{"formula": "Ag3 Au2 In2 Pd3", "sg": "Pm", "xc": "PW91", "remark": "doubtful: it includes the strain energy of another functional's geometry", "energy of mixing from AuAg3In and AuPd3In in the R3m structure [meV/atom]": -25.18}